Calculated properties

With PBEsol, we obtain for cubic AlWTi$_2$ (space group Fm-3m) a constant-volume pressure rise per kelvin at 300 K from DFT-PBEsol of 3.47 MPa/K.
Calculations on Cs3VTe2S2 (space group Fmm2) with HSE06 yield a calculated minimum direct band gap of 1.99 eV.
With Boltzmann equation in r²SCAN, we obtain for YAgO2 (space group R-3m) (temperature: 300) a κ$_l$,avg at T = 300 K (r²SCAN) of 15.9 W/(m·K), a lowest directional κ$_L$ at 300 K (r2SCAN, phonon BTE) of 13.68 W/(m·K), a κ$_L$ anisotropy (max/min) at 300 K from the r²SCAN phonon BTE of 1.49, an average phonon linewidth-to-frequency ratio at 300 K from the Boltzmann transport equation with r2SCAN of 2.2 % and a proportion of κ$_L$ due to wave-like phonon tunnelling at 300 K (Boltzmann equation, r2SCAN) of 1 %.
Calculations on tetragonal SmCo₂B₂ (space group I4/mmm, tetragonal) with PBEsol, at 300 K with vibrations yield an atomic volume at 300 K with phonon contributions (PBEsol) of 12.07 Å³/atom.
With r2SCAN, we obtain for tetragonal GaPt$_2$Mg (space group P4/mmm) a photon-energy span of the hyperbolic band of 0.00 eV, a chroma C* of 5, a lightness L* of 77, a CIELAB a* of 4, a color coordinate b* of 3 and a minimum principal-axis plasma energy ħω_p,min of 6.07 eV.
Calculations on tetragonal LiBH$_4$ (space group P4$_2$/mnm) with HSE06 yield a calculated minimum direct band gap of 7.04 eV.
With r2SCAN, we obtain for Ca2ThS3 (space group P-3m1) a photon-energy span of the hyperbolic band of 0.79 eV, a chroma C* of 14, a lightness L* of 49, a CIELAB a* of 14, a color coordinate b* of -2 and a minimum principal-axis plasma energy ħω_p,min of 0.73 eV.
With r²SCAN+rVV10, we obtain for cubic AuCs (space group Pm-3m) a crystallographic density D$_x$ of 7.45 g/cc, an energy relative to competing phases of -15 meV atom⁻¹ and an atomization energy per atom of 2.61 eV/atom. Experimentally, AuCs (Pm-3m) has a density of 7.065 g/cm³ (CsCl type).